First-principles data

low quartz (SiO₂), B_Si-B_Si, charge -1, spin 1/2, about C1 symmetry, nucleus: O with 1 B at 1.44 Å and 1 Si at 1.60 Å, 2.39 Å from the atom with the most spin; HSE06 hybrid DFT; isotropic hyperfine parameter a for ¹⁷O -15.2 MHz; anisotropic part b of the ¹⁷O hyperfine interaction (A∥ = a_iso + 2b) -6.03 MHz; ¹⁷O NQCC -6.50 MHz; asymmetry of the EFG tensor 0.20; integrated spin magnetization in the atom's Voronoi volume 0.032 electrons; integrated s spin density inside the atomic PAW sphere 0.002 electrons
HfSiO4 [I41/amd], N on O's site next to interstitial H, charge +1, spin 1/2, about C1 symmetry, nucleus: O with 1 Si at 1.64 Å and 2 Hf at 2.12 to 2.31 Å, 2.77 Å from the atom with the most spin; r2SCAN on HSE06 geometries (remark: this charge is never the stable one; in a test radical the isotropic part was over 25% off the all-electron value); isotropic hyperfine parameter a for ¹⁷O -7.40 MHz; anisotropic part b of the ¹⁷O hyperfine interaction (A∥ = a_iso + 2b) -5.38 MHz
θ-Al₂O₃, Hᵢ, charge 0, spin 1/2, about Cs symmetry, nucleus: O with 4 Al at 1.82 to 2.00 Å, 2.25 Å from the atom with the most spin, mean of 2 alike; DD-PBE0 on HSE06 geometries (remark: this charge is never the stable one); isotropic hyperfine parameter a for ¹⁷O -23.0 MHz; anisotropic part b of the ¹⁷O hyperfine interaction (A∥ = a_iso + 2b) -4.97 MHz; ¹⁷O NQCC -0.90 MHz; integrated spin magnetization in the atom's Voronoi volume 0.027 electrons
ZrSiO4 [I41/amd], N on O's site, charge 0, spin 1/2, about Cs symmetry, nucleus: O with 1 Si at 1.63 Å and 2 Zr at 2.13 to 2.29 Å, 2.86 Å from the atom with the most spin, mean of 2 alike; PBEsol on HSE06 geometries; isotropic hyperfine parameter a for ¹⁷O -2.14 MHz; anisotropic part b of the ¹⁷O hyperfine interaction (A∥ = a_iso + 2b) -2.49 MHz; ¹⁷O NQCC -2.52 MHz; integrated spin magnetization in the atom's Voronoi volume 0.014 electrons
ordered Hf₀.₅Zr₀.₅O₂ [Pc, no. 7], Va_O, polar orthorhombic phase, Hf and Zr in alternate (001) planes, charge +1, spin 1/2, on the O site with 1 Hf and 2 Zr at a mean 2.11 Å, about C1 symmetry, nucleus: O with 2 Zr at 2.11 to 2.36 Å and 2 Hf at 2.18 to 2.19 Å, 4.5 Å from the atom with the most spin; r2SCAN on HSE06 geometries (remark: in a test radical the isotropic part was over 25% off the all-electron value); isotropic hyperfine parameter a for ¹⁷O -12.6 MHz; anisotropic part b of the ¹⁷O hyperfine interaction (A∥ = a_iso + 2b) -4.16 MHz
anatase TiO₂ [I4₁/amd, no. 141], Cu_Ti, charge -2, spin 1/2, about C2v symmetry, nucleus: O with 2 Ti at 1.83 to 1.84 Å and 1 Cu at 2.24 Å, 2.24 Å from the atom with the most spin; PBEsol on HSE06 geometries; isotropic hyperfine parameter a for ¹⁷O -5.52 MHz; anisotropic part b of the ¹⁷O hyperfine interaction (A∥ = a_iso + 2b) -4.01 MHz; ¹⁷O NQCC 0.80 MHz; integrated spin magnetization in the atom's Voronoi volume 0.020 electrons
monoclinic HfO₂ [P2₁/c, no. 14], C_O-Fᵢ, charge 0, spin 1/2, on the O site with 3 Hf at a mean 2.08 Å, about C1 symmetry, nucleus: O with 3 Hf at 2.02 to 2.11 Å, 2.69 Å from the atom with the most spin; HSE06 hybrid DFT (remark: a lower, rearranged state exists); isotropic hyperfine parameter a for ¹⁷O -8.80 MHz; anisotropic part b of the ¹⁷O hyperfine interaction (A∥ = a_iso + 2b) -2.79 MHz; ¹⁷O NQCC 1.37 MHz; asymmetry of the EFG tensor 0.59; integrated spin magnetization in the atom's Voronoi volume 0.017 electrons; integrated s spin density inside the atomic PAW sphere 0.001 electrons
monoclinic ZrO₂ [P2₁/c, no. 14], Nᵢ, charge -2, spin 1/2, about C1 symmetry, nucleus: O with 4 Zr at 2.09 to 2.87 Å, 2.42 Å from the atom with the most spin; HSE06 hybrid DFT (remark: this charge is never the stable one); isotropic hyperfine parameter a for ¹⁷O -1.21 MHz; anisotropic part b of the ¹⁷O hyperfine interaction (A∥ = a_iso + 2b) -2.79 MHz; ¹⁷O NQCC 1.79 MHz; asymmetry of the EFG tensor 0.24; integrated spin magnetization in the atom's Voronoi volume 0.018 electrons; p-orbital spin population in the atom's PAW sphere 0.015 electrons
tetragonal TiSrO₃, Va_Sr, charge -1, spin 1/2, about C1 symmetry, nucleus: O with 2 Ti at 1.89 to 2.06 Å and 2 Sr at 2.64 to 2.74 Å, 2.71 Å from the atom with the most spin, mean of 2 alike; r2SCAN on HSE06 geometries (remark: this charge is never the stable one; some of the distortion may be the host's own; in a test radical the isotropic part was over 25% off the all-electron value); isotropic hyperfine parameter a for ¹⁷O -8.58 MHz; anisotropic part b of the ¹⁷O hyperfine interaction (A∥ = a_iso + 2b) -8.89 MHz
beta-Ga₂O₃, Ge_Ga-Va_Ga, charge -1, spin 1/2, on the Ga site with 4 O at a mean 1.84 Å and the Ga site with 4 O at a mean 1.84 Å, about Cs symmetry, nucleus: O with 3 Ga at 1.84 to 1.96 Å, 2.47 Å from the atom with the most spin; r2SCAN on HSE06 geometries (remark: this charge is never the stable one; in a test radical the isotropic part was over 25% off the all-electron value); isotropic hyperfine parameter a for ¹⁷O -9.35 MHz; anisotropic part b of the ¹⁷O hyperfine interaction (A∥ = a_iso + 2b) -9.81 MHz
bixbyite In₂O₃, Mg_In-Va_In, charge -1, spin 1/2, on the In site with 6 O at a mean 2.18 Å and the In site with 6 O at a mean 2.19 Å, about C1 symmetry, nucleus: O with 1 Mg at 2.15 Å and 3 In at 2.17 to 2.20 Å, 2.78 Å from the atom with the most spin; DD-PBE0 on HSE06 geometries; isotropic hyperfine parameter a for ¹⁷O -4.93 MHz; anisotropic part b of the ¹⁷O hyperfine interaction (A∥ = a_iso + 2b) -3.08 MHz; ¹⁷O NQCC 1.86 MHz; integrated spin magnetization in the atom's Voronoi volume 0.016 electrons
ZnGaInO₄ [P2/m, no. 10], Al_Ga-Fᵢ, Ga and Zn ordered in rows, charge +2, spin 3/2, about C1 symmetry, nucleus: O with 1 Ga at 1.91 Å and 2 Zn at 2.04 Å, 5.87 Å from the atom with the most spin; DD-PBE0 on HSE06 geometries; isotropic hyperfine parameter a for ¹⁷O -17.1 MHz; anisotropic part b of the ¹⁷O hyperfine interaction (A∥ = a_iso + 2b) -36.5 MHz; ¹⁷O NQCC -10.4 MHz; integrated spin magnetization in the atom's Voronoi volume 0.695 electrons
diamond cubic Si [Fd-3m], vacancy of Si next to interstitial O, charge -1, spin 1/2, about C2v symmetry, nucleus: O with 2 Si at 1.68 Å, part of the defect, 3.05 Å from the atom with the most spin; DD-PBE0 on HSE06 geometries; isotropic hyperfine parameter a for ¹⁷O 6.96 MHz; anisotropic part b of the ¹⁷O hyperfine interaction (A∥ = a_iso + 2b) -0.99 MHz; ¹⁷O NQCC -6.61 MHz; integrated spin magnetization in the atom's Voronoi volume 0.023 electrons
cubic Y2O3 [Ia-3], interstitial H, charge 0, spin 1/2, about C3 symmetry, nucleus: O with 4 Y at 2.26 to 2.32 Å and 1 H at 2.44 Å, 2.44 Å from the atom with the most spin, mean of 3 alike; PBEsol on HSE06 geometries (remark: this charge is never the stable one); isotropic hyperfine parameter a for ¹⁷O -14.3 MHz; anisotropic part b of the ¹⁷O hyperfine interaction (A∥ = a_iso + 2b) -12.7 MHz; ¹⁷O NQCC -1.09 MHz; integrated spin magnetization in the atom's Voronoi volume 0.080 electrons
hexagonal La₂O₃, Va_O, charge -1, spin 1/2, on the O site with 6 La at a mean 2.73 Å, about C3v symmetry, nucleus: O with 4 La at 2.31 to 2.42 Å, 2.42 Å from the atom with the most spin, mean of 3 alike; r2SCAN on HSE06 geometries (remark: this charge is never the stable one; the defect's images may have set the spin's place; in a test radical the isotropic part was over 25% off the all-electron value); isotropic hyperfine parameter a for ¹⁷O -3.96 MHz; anisotropic part b of the ¹⁷O hyperfine interaction (A∥ = a_iso + 2b) -3.43 MHz
wurtzite ZnO [P63mc], Se on O's site, charge +1, spin 1/2, about C1 symmetry, nucleus: O with 4 Zn at 1.92 to 2.00 Å, 3.25 Å from the atom with the most spin; HSE06 hybrid DFT; isotropic hyperfine parameter a for ¹⁷O -8.84 MHz; anisotropic part b of the ¹⁷O hyperfine interaction (A∥ = a_iso + 2b) -9.05 MHz; ¹⁷O NQCC -1.17 MHz; asymmetry of the EFG tensor 0.16; integrated spin magnetization in the atom's Voronoi volume 0.052 electrons; integrated s spin density inside the atomic PAW sphere 0.002 electrons